First-principles data

We ran rigid-ion Morse (force field) on SnSi2GeO8 (space group Pmmm) (remark: doubtful: the cell and its end members may not have kept one structure) and found that its energy of mixing from SnSi3O8 and SnGe3O8 in the Pmmm structure is 22.59 meV/atom.